## Ce2PON [P3m1, no. 156]
r²SCAN results
magnetic moment: 0.0 μB per atom

## Mg3(BO3)2 [R-3c]
r²SCAN results
magnetic moment: 0.0 μB per atom

## LaThRu4 [P-3m1, no. 164]
GGA-PBE results
magnetic moment: 0.0 μB per atom

## CsZnF3 [P6_3/mmc, no. 194]
r²SCAN results
magnetic moment: 0.0 μB per atom

## NbRh3 [P6_3/mmc, no. 194]
GGA-PBE results
magnetic moment: 0.0 μB per atom

## AcAsO3 [P2_1/m, no. 11]
r²SCAN results
magnetic moment: 0.0 μB per atom

## YRuGe [P4/nmm, no. 129]
r²SCAN results
magnetic moment: 0.0 μB per atom

## Mo3Re2Os2C4 [R3m, no. 160]
r²SCAN results
magnetic moment: 0.0 μB per atom

## BaPbSnF6 [Cmcm, no. 63]
r2SCAN+rVV10 results
magnetic moment: 0.0 μB per atom

## YUSi [P4/nmm, no. 129]
r²SCAN results
magnetic moment: 0.2 μB per atom

## TiPtH [P4/nmm, no. 129]
r²SCAN results
remark: the magnetic order is undecided
magnetic moment: 0.2 μB per atom

## Gd2RuPd [Amm2, no. 38]
r²SCAN results
magnetic moment: 0.0 μB per atom

## KBCl4 [P21]
r2SCAN+rVV10 results
magnetic moment: 0.0 μB per atom

## Y2Zr3Pt3 [Cmcm, no. 63]
r²SCAN results
magnetic moment: 0.0 μB per atom

## LiMgPtSn [F-43m, no. 216]
r²SCAN results
magnetic moment: 0.0 μB per atom

## SrBeSi [P6_3/mmc, no. 194]
GGA-PBE results
magnetic moment: 0.0 μB per atom

## LiNiGa2 [Fm-3m]
r2SCAN+rVV10 results
magnetic moment: 0.0 μB per atom

## Mg2PtO4 [Cmmm]
r²SCAN results
magnetic moment: 0.0 μB per atom

## ScSi [I4_1/amd, no. 141]
r²SCAN results
magnetic moment: 0.0 μB per atom

## CsTi3Bi2Sb3 [P63/mmc]
r2SCAN+rVV10 results
magnetic moment: 0.0 μB per atom

## YZrAs [P4/nmm, no. 129]
GGA-PBE results
magnetic moment: 0.0 μB per atom

## LiReAl [P4/nmm, no. 129]
r2SCAN+rVV10 results
magnetic moment: 0.0 μB per atom

## TbSeS [P2_1/c, no. 14]
r²SCAN results
remark: 4f moments left out
magnetic moment: 0.0 μB per atom

## Ca2Pd6B [P4/mmm, no. 123]
r²SCAN results
magnetic moment: 0.0 μB per atom

## RhZnSb [Pnma]
GGA-PBEsol results
magnetic moment: 0.0 μB per atom

## tetragonal LiYO2 [I41/amd]
r²SCAN results
magnetic moment: 0.0 μB per atom

## Rb3Mg(PH2)2(PO4) [P-1]
r²SCAN results
magnetic moment: 0.0 μB per atom

## HfP2S6 [Fdd2, no. 43]
vdW-DF3-opt2 results
magnetic moment: 0.0 μB per atom

## KMg2InCl6 [P4/mmm, no. 123]
r2SCAN+rVV10 results
magnetic moment: 0.0 μB per atom

## Cs2Ru3Rh3As5 [Imm2, no. 44]
r2SCAN+rVV10 results
magnetic moment: 0.0 μB per atom

## SrCaPdO3 [Imm2, no. 44]
r2SCAN+rVV10 results
magnetic moment: 0.0 μB per atom

## NaBaAl4O6N [P31c, no. 159]
r²SCAN results
magnetic moment: 0.0 μB per atom